Simulation summary

Formula & Theory & DOS within ~0.2 eV of E$_F$ [states/eV per atom] & Average Fermi velocity [10⁵ m/s] \\
\hline
EuGe2-type calcium disilicide & revPBE & 0.181 & 6.339 \\